DFT results

compound & symmetry & method & result \\
\hline
Sc$_3$TiGa$_4$ & Pmma, no. 51 & r²SCAN & net magnetic moment μ 0.16 μ_B/atom \\
Sr$_5$SnGe$_2$ & I4/mcm, no. 140 & r²SCAN & formation energy from the elements -0.73 eV/atom \\
C13H21NO3 & P21 & r2SCAN+rVV10 & energy above the hull (EAH) 122 meV/atom; atomisation energy per atom 4.55 eV/atom; theoretical density 1.28 g/cc \\
HgBeS$_2$ & I-42d, no. 122 & r²SCAN & effective mass of electrons 0.26 mₑ \\